Computed values

* rhombohedral AlV₃Nb₂ (space group R-3m): mBEEF electronic DOS in a window of about ±0.4 eV centered on the Fermi energy 1.053 states/eV per atom
* trigonal Al₆Cu₃Mn(11-20) slab (space group P3m1), 6.1-Å-thick slab: GGA-PBEsol electron work function 4.60 eV
* 21R-SiC (space group R3m), Sb substituting for Si (site 2 of 7), 14.3% Sb: HSE theoretical widest gap in the density of states around EF 1.415 eV, theoretical electronic gap between occupied and empty levels 0.000 eV; vs lab value: undoped SiC (21R, R3m): band gap 2.86 eV (4.2 K, indirect, exciton gap (exciton binding energy not added))
* rhombohedral Sb₄Te₃ (space group R-3m), point defect Fe_Sb (site 2 of 4), sublattice concentration 1/32: r2SCAN+rVV10 a 4.280 Å, c-axis length 84.16 Å, mean dopant–neighbour distance over the 6 closest atoms 2.866 Å, atomic volume change ΔΩ/Ω0 -1.414 %